First-principles data

According to evGW0, Ge3SiO8 in P21/c has a theoretical band gap E_g of 5.52 eV.

At the PBEsol, with HSE06's band energies level, 2H-AlP (carriers: holes) shows a mobility of holes along the most favourable axis, computed using full matrix elements of 120 cm2/V·s, a basal-plane hole mobility (tetragonal, trigonal or hexagonal crystal) of 120 cm2/V·s, a c-axis hole mobility (tetragonal, trigonal or hexagonal crystal) of 82 cm2/V·s, a product of the hole mobility and the 3/2 power of the relative DOS effective mass of 100 cm2/V·s, a τ_m (holes) of 60 fs and a magnitude of the Seebeck coefficient at a hole concentration of 10¹⁸ cm⁻³ in that model of 460 μV/K.

At the Meep, on r2SCAN level, Sc2TcAl in Fm-3m, no. 225 shows a WGP ER (λ = 365 nm) of 39.7 dB and a wire-grid transmission for the passed polarisation at 365 nm of 64 %.

According to r2SCAN, LaWB4 in Cmmm, no. 65 has a volume per atom of 11.6 Å3/atom.

According to r2SCAN+rVV10, Mg2HfN2 in R-3m, no. 166 has a theoretical band gap E_g of 0.00 eV.

According to r2SCAN, AgGaSi2As4 in Pc, no. 7 has a volume per atom of 22.3 Å3/atom.

At the r2SCAN+U level, Ca2NiSbO6 in P-1, no. 2 (remark: the magnetic order is undecided) shows a net magnetic moment μ of 0.10 μB/atom.

According to r2SCAN, a (310) slab of Nb2Ni in I4/mcm, no. 140 (spin polarization neglected) has a workfunction of 4.02 eV.

According to r2SCAN+U, UV(BO3)2 in R-3, no. 148 (remark: with spin-orbit coupling) has an E_hull (compound itself excluded from the hull) of 41 meV atom⁻¹.

At the HSEsol level, ordered Ga0.5Al0.5Sb in P-4m2, no. 115 shows a theoretical band gap E_g of 1.06 eV.

According to optB86b-vdW, Ba8CuZnGa2N8 in P-1, no. 2 has a net magnetic moment μ of 0.00 μB/atom.

According to r2SCAN, wurtz-stannite Cu2MgSiSe4 has a heat of formation of -0.64 eV atom⁻¹.

According to r2SCAN+DMFT at 600 K, CrIr2O6 in P4_2/mnm, no. 136 (double counting: following, bands: r2scan, kelvin: 600) has a relative change in ρ at one-tenth of the assumed scattering rate of 37 %, a paramagnetic-state power factor at 600 K from dynamical mean-field theory of 0.0 μW/(cm K²) and a κ_e(600 K) from paramagnetic DMFT of 5.8 W/(m K).

According to r2SCAN, Sr4Dy2NiAl2O11 in C2/m, no. 12 (spin polarization neglected) has a heat of formation of -3.17 eV atom⁻¹.

At the r2SCAN+rVV10 level, a (100) slab of BaIrP in P2_13, no. 198 shows a workfunction of 2.37 eV.

At the r2SCAN level, CsVN2 in Cmce, no. 64 shows a theoretical density of 4.28 g/cm^3, an E_hull (compound itself excluded from the hull) of 21 meV atom⁻¹ and a crystal binding energy relative to isolated atoms of 4.67 eV atom⁻¹.